[HSE06-D3(BJ)//r2SCAN+rVV10 with a CCSD(T) cluster correction] α-cristobalite SiO₂(101) surface with 4.9 single silanols/nm², etch step (*O)2SiF2 + MeOH(g) → (*O)SiF2(OCH3) + *OH (MeOH breaking the Si-O back bond; once the site has reacted with 1 HF), 1.63 nm² cell (remark: not checked against measurements): initial-state adsorption energy Ead (negative for binding) = -0.78 eV, reaction energy from separated reactants to product = -0.02 eV
[ωB97M-V//r2SCAN+rVV10 with a CCSD(T) cluster correction] one-OH-one-H-per-dimer Si(100)-(2×1) with all OH on the same side of the row, etch step (*Si)2(*SiH)Si(OH) + HF(g) → (*Si)2SiF(OH) + *SiH2 (HF breaking the Si-Si dimer bond), 1.18 nm² cell (remark: not checked against measurements): binding energy of the reactant on the surface before reaction (negative if bound) = -0.65 eV, reaction energy from the separated reactants to the product = -1.50 eV
[r2SCAN+rVV10] H-covered Si0.5Ge0.5(001)-2×1, strained to the lattice of Si (−2.0%), reaction GeH4(g) + H* → GeH3* + H2(g) (exchange with a surface group; the molecule's Ge atom gives one of its own H atoms to the leaving group, and takes the surface's) at a surface Si atom, 2.36 nm² cell (remark: not checked against measurements; one random arrangement of the alloy): pre-reaction adsorption energy, negative when bound = -0.20 eV, overall reaction energy, from separated reactants to separated products = -0.31 eV, reaction energy from separated reactants to adsorbed products, before desorption = -0.33 eV, product desorption energy = 0.03 eV